According to a tunnelling model on HSE06 + SOC, P for Si in plane 3 (site 1, with 4 Si as neighbours) at a contact of amorphous Pt0.50Si0.50 on Si, sample 2 has a log10(ρc [Ω·cm²]) of -9.20. At the a tunnelling model on HSE06 + SOC level, B_Si on the film side of the a-Ti0.50(Si,Ge)0.50/Si0.5Ge0.5 contact (wide sample 9, site 4, neighbors: 3 Ti + 1 Ge + 2 Si) shows a log10(ρc [Ω·cm²]) of -9.02. According to a tunnelling model on HSE06 + SOC, S_Ge at the a-Ti0.50(Si,Ge)0.50/Si0.5Ge0.5 interface (wide sample 3, plane 1, site 7, neighbors: 3 Ti, 2 Ge, 1 Si) has a log10(ρc [Ω·cm²]) of -8.85.